Relaxed structures from a DFT study of a free-standing 0.69 nm thick (100) film of Al2Sc (Fd-3m); 7 atomic layers, both faces Al-terminated

They can include metastable forms, forms that only their symmetry keeps from distorting, and reference structures, such as a clean host or a free molecule. Many lattices were held, and may come from another functional.

A bulk crystal (Al2Sc), relaxed in r2SCAN with the lattice free:
{"group": "Fd-3m", "origin": 2, "cell": {"a": 7.557}, "sites": [["Al", "16c", 0, 0, 0], ["Sc", "8b", 0.125, 0.125, 0.625]]}

A bulk crystal (Al2Sc), relaxed in PBEsol with the lattice free:
{"group": "Fd-3m", "origin": 2, "cell": {"a": 7.53}, "sites": [["Al", "16c", 0, 0, 0], ["Sc", "8b", 0.125, 0.125, 0.625]]}

A bulk crystal (Al2Sc), relaxed in RPBE with the lattice free:
{"group": "Fd-3m", "origin": 2, "cell": {"a": 7.647}, "sites": [["Al", "16c", 0, 0, 0], ["Sc", "8b", 0.125, 0.125, 0.625]]}

A film (8 Al and 3 Sc atoms), relaxed in PBEsol:
11
Lattice="5.3436 0 0 0 5.3436 0 0 0 20.7" pbc="T T F"
Al 2.672 1.293 7.517
Al 2.672 4.051 7.517
Sc 0 0 8.465
Al 1.335 2.672 9.395
Al 4.008 2.672 9.395
Sc 2.672 0 10.35
Al 0 1.336 11.305
Al 0 4.007 11.305
Sc 2.672 2.672 12.235
Al 1.379 0 13.183
Al 3.964 0 13.183

A film (8 Al and 3 Sc atoms), relaxed in r2SCAN:
11
Lattice="5.3436 0 0 0 5.3436 0 0 0 20.7" pbc="T T F"
Al 2.672 1.296 7.513
Al 2.672 4.047 7.513
Sc 0 0 8.451
Al 1.336 2.672 9.391
Al 4.007 2.672 9.391
Sc 2.672 0 10.35
Al 0 1.336 11.309
Al 0 4.008 11.309
Sc 2.672 2.672 12.249
Al 1.376 0 13.187
Al 3.968 0 13.187

A film (8 Al and 3 Sc atoms, net moment 1.4 μB), relaxed in r2SCAN:
11
Lattice="5.3436 0 0 0 5.3436 0 0 0 20.7" pbc="T T F"
Al 2.672 1.294 7.511
Al 2.672 4.049 7.511
Sc 0 0 8.45
Al 1.341 2.672 9.402
Al 4.003 2.672 9.402
Sc 2.672 0 10.35
Al 0 1.331 11.298
Al 0 4.013 11.298
Sc 2.672 2.672 12.25
Al 1.377 0 13.189
Al 3.966 0 13.189
